Computed values

According to PBEsol+DMFT, tetragonal LiNbIrAl (P4/nmm, no. 129) has a largest lasting moment of a d shell in the paramagnet of 0.106 μB, a largest instantaneous moment of a d shell of 1.730 μB and a mass enhancement of the quasiparticles of 1.084.
According to PBEsol+DMFT, monoclinic ordered CoSi₀.₅Ge₀.₅ (P2₁, no. 4) (on the lattice of Ru2SiGe) has a largest lasting moment of a d shell in the paramagnet of 0.168 μB, a largest instantaneous moment of a d shell of 1.398 μB and a mass enhancement of the quasiparticles of 1.431.
At the PBEsol+DMFT level, monoclinic TaFe₂S₄ (Cm, no. 8) (on the lattice of VFe2S4) (remark: doubtful: the result may owe much to the strain of another method's geometry) shows a largest lasting moment of a d shell in the paramagnet of 0.439 μB, a largest instantaneous moment of a d shell of 1.659 μB and a mass enhancement of the quasiparticles of 1.424.
At the PBEsol+DMFT level, FeIr3 (Pm-3m) (+2.25% biaxial strain in the (111) plane) (remark: doubtful: differences from other cells or methods may come from unequal k-meshes, smearings or other settings) shows a largest lasting moment of a d shell in the paramagnet of 1.161 μB, a largest instantaneous moment of a d shell of 2.174 μB and a mass enhancement of the quasiparticles of 1.613.